LDA predicts that MnCrTi2 (Fm-3m) (remark: without LO-TO splitting) has an ω_max(Γ) of 280 cm^-1.

r²SCAN predicts that TiVGe2Si2 (C2) has a mass per unit volume of 5.872 g/cm^3, a nearest-neighbor distance averaged over all atoms of 2.535 Å, a cell length a of 4.790 Å, a lattice constant b of 8.299 Å, a length of lattice vector c of 4.893 Å and a conventional unit-cell parameter β of 119.2 degrees.

MACE-MPA-0 (machine-learned potential) predicts that CdGa2O4 (R3m) (remark: doubtful: the cell is unstable against strain in DFT) has an isotropic shear modulus μ (Hill approximation) of 37.18 GPa, a Young's modulus (Voigt–Reuss–Hill average) of 100.9 GPa, a stiffness matrix element C11 of 203.7 GPa, a stiffness matrix element C12 of 102.6 GPa, a stiffness matrix element C13 of 64.96 GPa and a stiffness matrix element C33 of 191.3 GPa.

As measured, unstrained C (diamond, Fd-3m) has a smallest direct gap of 7.3 eV (Γ25'v to Γ15c). GW (G0W0 from LDA) predicts that hexagonal diamond (C) ((10-10) in-plane biaxial strain of -4.5%) has a calculated Eg^dir of 5.709 eV.